First-principles data

When LuGeBi (Cmcm) is calculated with DFT-r2SCAN (remark: without LO-TO splitting), the highest zone-center phonon is 174 cm-1.